| Compound | Symmetry | Functional | R(450 nm) [%] | R(550 nm) [%] | R(633 nm) [%] | R(650 nm) [%] |
|---|---|---|---|---|---|---|
| ZrTaAlC | P-3m1 | r2SCAN | 44 | 43 | 46 | 47 |
| Ta2CTe2 | P-3m1 | r2SCAN+rVV10 | 45 | 35 | 48 | 50 |
| La2IrAgAu | P4/nmm | r2SCAN | 48 | 47 | 60 | 60 |
| AgAu15In4 | P4/mmm | r2SCAN | 60 | 70 | 78 | 79 |
| MgAgInSn | Cm | r2SCAN | 70 | 69 | 66 | 65 |
| V2Co3Rh3 | Pmmm | r2SCAN | 68 | 68 | 68 | 68 |
| YAu4Al3 | P4/mmm | r2SCAN | 59 | 66 | 72 | 72 |
| BaBi2 | P2_1/m | r2SCAN+rVV10 | 51 | 49 | 48 | 48 |
| ordered SnSb0.8As0.2 | I4/mmm | r2SCAN+rVV10 | 84 | 82 | 82 | 82 |
| Ag2GaSn | P4/mmm | r2SCAN | 70 | 71 | 73 | 75 |
| Pt9AuGa2 | P4/mmm | r2SCAN | 59 | 67 | 64 | 63 |
| Heusler LuCu2In | Fm-3m | r2SCAN | 40 | 55 | 53 | 54 |
| Zr2C (dizirconium carbide) | P4_2/mnm | r2SCAN | 38 | 39 | 38 | 39 |
| Hf2Ir2Al | Immm | r2SCAN | 40 | 39 | 53 | 54 |
| SrAuSn4 | Cmcm | r2SCAN | 65 | 67 | 67 | 66 |
| Ba2ZnNbO6 | Fm-3m | r2SCAN | 9 | 5 | 1 | 1 |